Simulation summary

Calculations on a Pb atom occupying a Lu lattice site (Pb_Lu) in fergusonite lutetium orthoniobate in C2/c (1 in every 4 substituted) with r²SCAN+rVV10 yield a substitution energy of 8.31 eV.
With PET-OMat-S (machine-learned potential), we obtain for a Ti atom occupying a vanadium lattice site (Ti_V) in Mg2VNi9 in P4/mmm (1 in every 4 substituted) a substitution energy of -0.75 eV.
With DFT (LDA), we obtain for Sn substituting for Al (site 4 of 4) in Al2BP2As in P3m1 (1 in 16) (remark: doubtful: it includes the strain energy of another functional's geometry) a substitution energy of 1.82 eV.
With DFT-r2SCAN, we obtain for a Cd atom occupying an Y lattice site (Cd_Y) (site 2 of 2) in CaY2ZrO6 in R3 (1 in every 8 substituted) a substitution energy of 8.46 eV.
Calculations on a Ga atom occupying a Si lattice site (Ga_Si) (site 1 of 4) in Ge5Si4C in Imm2 (1 in every 20 substituted) with DFT-HSE06 (remark: doubtful: it includes the strain energy of another functional's geometry) yield a substitution energy of 0.15 eV.
With DFT-PBEsol, we obtain for a Hf atom occupying a Zn lattice site (Hf_Zn) in copper zinc tin sulphide in I-42m (1 in every 4 substituted) a substitution energy of -0.51 eV.
With DFT-HSE06, we obtain for a Hg atom occupying an In lattice site (Hg_In) in MgHf4InC2 in P-6m2 (1 in every 4 substituted) a substitution energy of 0.45 eV.
Calculations on a Bi atom occupying a Se lattice site (Bi_Se) (site 4 of 4) in Ta3MnSe8 in Imm2 (1 in every 16 substituted) with PET-OMat-S (machine-learned potential) (remark: not the ground state; doubtful: it includes the strain energy of another functional's geometry) yield a substitution energy of 1.11 eV.
Calculations on a W atom occupying a Nb lattice site (W_Nb) in HfNb2C3 in P-3m1 (1 in every 8 substituted) with DFT-r2SCAN yield a substitution energy of 1.66 eV.
With DFT-r2SCAN, we obtain for a Si atom occupying a Ga lattice site (Si_Ga) in Hf4ZnGa in P4/mcc (1 in every 4 substituted) a substitution energy of -0.94 eV.
Calculations on a C atom occupying a N lattice site (C_N) (next to 3 Cr and 3 Nb) in Cr2NbMoN4 in P3m1 (1 in every 16 substituted) with DFT-PBEsol yield a substitution energy of 1.30 eV.
With SevenNet-0 (machine-learned potential), we obtain for a Hf atom occupying an Al lattice site (Hf_Al) (site 2 of 2) in D022 vanadium trialuminide in I4/mmm (1 in every 27 substituted) a substitution energy of 0.48 eV.
With MACE-MPA-0 (machine-learned potential), we obtain for a Co atom occupying a Sn lattice site (Co_Sn) in chalcopyrite zinc tin diarsenide in I-42d (1 in every 10 substituted) a substitution energy of 1.24 eV.
Calculations on a Pb atom occupying a Sn lattice site (Pb_Sn) in CaLaAuSn in F-43m (1 in every 8 substituted) with DFT-r2SCAN yield a substitution energy of 0.13 eV.
With DFT-r2SCAN, we obtain for Bi substituting for In (6-fold site) in Pt2In3 in P-3m1 (1 in 18) a substitution energy of 1.57 eV.
Calculations on a Ta atom occupying a Ti lattice site (Ta_Ti) (site 1 of 2) in Ti4AlSiC2 in P-6m2 (1 in every 16 substituted) with SevenNet-0 (machine-learned potential) yield a substitution energy of 0.17 eV.
With PET-OMat-S (machine-learned potential), we obtain for a W atom occupying a Mn lattice site (W_Mn) in MnAl12 in Im-3 (1 in every 4 substituted) a substitution energy of 0.16 eV.
Calculations on a Pd atom occupying an Au lattice site (Pd_Au) in Y2Rh3Au in R-3m (1 in every 4 substituted) with DFT-HSE06 yield a substitution energy of -0.39 eV.
With DFT-HSE06, we obtain for a vanadium atom occupying a Bi lattice site in SrBi2O6 in P-31m (1 in every 6 substituted) a substitution energy of -4.99 eV.
Calculations on a Pb atom occupying a Sb lattice site (Pb_Sb) (8-fold site) in YbMnSb2 in P4/nmm (1 in every 16 substituted) with PET-OMat-S+D3(BJ) (machine-learned potential) yield a substitution energy of 0.54 eV.
Calculations on an Au atom occupying an In lattice site (Au_In) in corundum-type diindium trisulfide (1 in every 12 substituted) with DFT-PBEsol yield a substitution energy of 2.34 eV.
Calculations on an Al atom occupying a Zn lattice site (Al_Zn) (next to 4 Te) in Hg2Zn2STe3 in Cm (1 in every 8 substituted) with MACE-MPA-0 (machine-learned potential) yield a substitution energy of 0.08 eV.
With DFT-r2SCAN, we obtain for a Mn atom occupying a Cu lattice site (Mn_Cu) in ZrCuGa in Pnma (1 in every 8 substituted) a substitution energy of 0.17 eV.
With DFT-PBEsol, we obtain for a K atom occupying a Ba lattice site (K_Ba) in Ba2ZnAl7 in P-4m2 (1 in every 8 substituted) (remark: doubtful) a substitution energy of 1.75 eV.
Calculations on a Pt atom occupying a Ca lattice site (Pt_Ca) (11-fold site) in Ca3SiO in Imma (1 in every 18 substituted) with DFT (LDA) (remark: doubtful: it includes the strain energy of another functional's geometry) yield a substitution energy of 1.61 eV.
Calculations on a Sn atom occupying a Ga lattice site (Sn_Ga) in Mg2AgGaTe4 in I-42m (1 in every 4 substituted) with DFT-PBEsol yield a substitution energy of 0.93 eV.
Calculations on a P atom occupying a Zn lattice site (P_Zn) in LiNbO3-type zinc tin trioxide in R3c (1 in every 8 substituted) with DFT-r2SCAN yield a substitution energy of 3.54 eV.
Calculations on a Ti atom occupying a Sc lattice site (Ti_Sc) (site 2 of 2) in Sc6SiSe3S2 in C2/m (1 in every 18 substituted) with DFT-r2SCAN yield a substitution energy of 1.44 eV.
Calculations on an Al atom occupying a Sn lattice site (Al_Sn) (site 1 of 3) in Sn3PtS5Te3 in Cm (1 in every 6 substituted) with HSE06+D3(BJ) yield a substitution energy of -1.11 eV.
With DFT-r2SCAN, we obtain for a Pb atom occupying a Si lattice site (Pb_Si) in stannite Cu2ZnSiTe4 (1 in every 5 substituted) a substitution energy of 0.11 eV.
With r²SCAN+D3(BJ), we obtain for a Bi atom occupying a Se lattice site (Bi_Se) in B1 magnesium selenide (1 in every 27 substituted) a substitution energy of 4.31 eV.
With DFT (LDA), we obtain for a Br atom occupying a S lattice site (Br_S) in V5S4 in I4/m (1 in every 12 substituted) (remark: doubtful: it includes the strain energy of another functional's geometry) a substitution energy of 2.28 eV.